First-principles data

[DFT-PBEsol] Cu3Ga2 (space group R-3m): mean density of states in a window of roughly ±0.2 eV centred on E_F = 0.239 states/eV per atom, direction-averaged ω_p = 7.415 eV, basal-plane Drude plasma energy ħω_p = 7.831 eV, free-carrier plasma energy in the c direction = 6.504 eV, orientationally averaged ρλ figure of merit = 10.51 10⁻¹⁶ Ω m², ab-plane ρ × λ = 9.378 10⁻¹⁶ Ω m²
[DFT (LDA)] Heusler MgNi2In (space group Fm-3m): mean density of states in a window of roughly ±0.2 eV centred on E_F = 0.550 states/eV per atom, mean Fermi speed = 6.049 10⁵ m/s
[DFT-r2SCAN] NaTl-type LiCd: mean density of states in a window of roughly ±0.2 eV centred on E_F = 0.315 states/eV per atom, mean Fermi speed = 10.83 10⁵ m/s
[WC+SOC] LaPt5 (space group P6/mmm): mean density of states in a window of roughly ±0.2 eV centred on E_F = 0.696 states/eV per atom
[DFT-PBEsol] Ni2Al3 (space group P-3m1), lattice parameters set to Pt2Al3 values: mean density of states in a window of roughly ±0.2 eV centred on E_F = 0.294 states/eV per atom, direction-averaged ω_p = 4.933 eV, basal-plane Drude plasma energy ħω_p = 5.298 eV, free-carrier plasma energy in the c direction = 4.106 eV, orientationally averaged ρλ figure of merit = 15.09 10⁻¹⁶ Ω m², ab-plane ρ × λ = 13.11 10⁻¹⁶ Ω m²
[rev-vdW-DF2] AgCu2Al (space group P-6m2), on the lattice of AgCu2Sn: mean density of states in a window of roughly ±0.2 eV centred on E_F = 0.357 states/eV per atom
[DFT-PBE] VWCS (space group R3m): mean density of states in a window of roughly ±0.2 eV centred on E_F = 0.756 states/eV per atom, mean Fermi speed = 3.505 10⁵ m/s
[DFT-PBEsol] LiPt3 (space group Pm-3m): mean density of states in a window of roughly ±0.2 eV centred on E_F = 0.592 states/eV per atom, mean Fermi speed = 5.103 10⁵ m/s, Hill shear modulus = 98.54 GPa, Hill-averaged Young's modulus = 256.3 GPa, elastic constant C11 = 304.0 GPa, elastic constant C12 = 168.8 GPa